First-principles data

Task: estimate the PBEsol on HSE06 geometries result for Si on Hf's site next to a vacancy of Hf in monoclinic HfO2 [P21/c] (charge -3, spin 1/2, about C1 symmetry, nucleus: O with 2 Hf at 2.11 to 2.21 Å, with the most spin).
Answer: isotropic ¹⁷O HFCC -24.1 MHz, A_dip(¹⁷O) (A∥ = A_iso + 2A_dip) -104 MHz, CQ(¹⁷O) -11.8 MHz and Voronoi spin population of the atom 0.719 electrons

Task: estimate the PBEsol on HSE06 geometries result for gallium on the silicon site in alpha-quartz silicon dioxide (charge +1, spin 1, about C1 symmetry, nucleus: O with 2 Si at 1.60 to 1.64 Å, 2.48 Å from the atom with the most spin) (remark: HSE06, which gave the structure, may spread the hole too far).
Answer: isotropic ¹⁷O HFCC -4.06 MHz, A_dip(¹⁷O) (A∥ = A_iso + 2A_dip) -9.29 MHz, CQ(¹⁷O) -4.08 MHz and Voronoi spin population of the atom 0.113 electrons

Q: What does r2SCAN on HSE06 geometries give for a complex of an oxygen self-interstitial and an oxygen self-interstitial in α-aluminum oxide (charge +1, spin 1/2, about C1 symmetry, nucleus: O with 1 O at 1.33 Å and 1 Al at 1.77 Å, part of the defect and with the most spin) (remark: in a test radical the isotropic part was over 25% off the all-electron value)?
A: The isotropic ¹⁷O HFCC is -68.3 MHz and the A_dip(¹⁷O) (A∥ = A_iso + 2A_dip) is -93.8 MHz.